| Compound | Symmetry | Functional | avg. NN distance at the Ti site (6 neighbors) [angstrom] |
|---|---|---|---|
| Sr2ZrTiO6 | P21/c | DFT-r2SCAN | 1.970 |
| Sn2TiS4Se2 | C2/m | r2SCAN+D3(BJ) | 2.539 |